Computed values

C in Fd-3m, Ag on C's site, charge +2, spin 1/2, about C3v symmetry, nucleus: C with 3 C at 1.47 to 1.50 Å and 1 Ag at 1.90 Å, 3.16 Å from the atom with the most spin, mean of 3 alike by HSE → ¹³C hyperfine tensor eigenvalue with the smallest absolute value -0.73 MHz, intermediate-magnitude principal value of the ¹³C hyperfine tensor -0.95 MHz, ¹³C hyperfine tensor eigenvalue with the largest absolute value 12.6 MHz, core contribution to A_iso(¹³C) -4.66 MHz
4H-SiC in P63mc, interstitial Ag, 4H polytype, charge 0, spin 1/2, about Cs symmetry, nucleus: C with 4 Si at 1.88 to 1.90 Å, 2.88 Å from the atom with the most spin, mean of 2 alike by HSE (remark: this charge is never the stable one) → ¹³C hyperfine tensor eigenvalue with the smallest absolute value 12.5 MHz, intermediate-magnitude principal value of the ¹³C hyperfine tensor 12.9 MHz, ¹³C hyperfine tensor eigenvalue with the largest absolute value 21.8 MHz, core contribution to A_iso(¹³C) -2.29 MHz